With DFT (PBEsol), we obtain for Pca2₁ HfO2:C (1.56% anion-site substitution, 1.56% of O sites vacant for charge compensation) (mechanically free, Hf32CO62 cell, monodomain, long axis as 1, polarization as 3, sign of P taken from the fluorite reference) (remark: not checked against measurements) an e33 piezoelectric coefficient of -1.04 C/m², an e31 piezoelectric coefficient of -1.37 C/m², an e32 piezoelectric coefficient of -1.19 C/m², an e15 piezoelectric coefficient of -0.16 C/m² and an e24 piezoelectric coefficient of 0.76 C/m².